ωB97M-V//ωB97X-D3(BJ) run on gas-phase adduct of TaBr5 with N2H4 preceding protonolysis to Ta(NH2NH)Br4 and HBr, total electron spin 0 (remark: not checked against measurements) finished: relative enthalpy at 298 K (vs. separated reactants) = -125.3 kJ mol⁻¹
PBE0-D3(BJ)//ωB97X-D3(BJ) run on reactant complex of the gas-phase reaction Al(CH3CH(CH3)O)(CH3)2 + cyclo[OSiH2OSiH2OSiH2OSiH2] → Al(OSiH2OSiH2OSiH2OSiH2OCH(CH3)2)(CH3)2, singlet; second reactant: a molecular model of a siloxane ring of four Si; surface modeled: silica (remark: not checked against measurements) finished: relative enthalpy at 298 K (vs. separated reactants) = -71.0 kJ mol⁻¹
PW6B95-D3(BJ)//ωB97X-D3(BJ) run on gas-phase adduct of GeCl4 with N2H4 preceding protonolysis to GeCl3NHNH2 and HCl, total electron spin 0 (remark: not checked against measurements) finished: relative enthalpy at 298 K (vs. separated reactants) = -34.4 kJ mol⁻¹
PBE0-D3(BJ)//ωB97X-D3(BJ) run on the reactant complex of the gas-phase abstraction Ru(CH2CHCHCH2)(PhEt) + Cl → Ru(cyclo[C(CHCH3)CHCHCHCHCH])(CH2CHCHCH2) + HCl, doublet; PhEt: ethylbenzene (remark: not checked against measurements) finished: relative enthalpy at 298 K (vs. separated reactants) = -171.2 kJ mol⁻¹
PW6B95-D3(BJ)//ωB97X-D3(BJ) run on the reactant complex of the gas-phase protolysis MoO2Cl2 + HN(CH3)2 → MoO2(N(CH3)2)Cl + HCl, singlet (remark: not checked against measurements) finished: relative enthalpy at 298 K (vs. separated reactants) = -87.4 kJ mol⁻¹
PW6B95-D3(BJ)//ωB97X-D3(BJ) run on ligand-exchange intermediate for HfF4(g) + Al(CH3)3(g) → Hf(CH3)F3(g) + Al(CH3)2F(g), singlet state, after bond formation but before bond cleavage (remark: not checked against measurements) finished: relative enthalpy at 298 K (vs. separated reactants) = -93.8 kJ mol⁻¹
ωB97M-V//ωB97X-D3(BJ) run on product complex of the gas-phase ligand exchange SiH(N(CH3)2)3 + AlH3 → SiH2(N(CH3)2)2 + AlH2(N(CH3)2), total electron spin 0 (remark: not checked against measurements) finished: relative enthalpy at 298 K (vs. separated reactants) = -122.0 kJ mol⁻¹
PBE0-D3(BJ)//ωB97X-D3(BJ) run on product adduct in the gas-phase ligand-exchange reaction of InCl3 with AlH(CH3)2 to give InHCl2 and Al(CH3)2Cl, total electron spin 0 (remark: not checked against measurements) finished: relative enthalpy at 298 K (vs. separated reactants) = -211.8 kJ mol⁻¹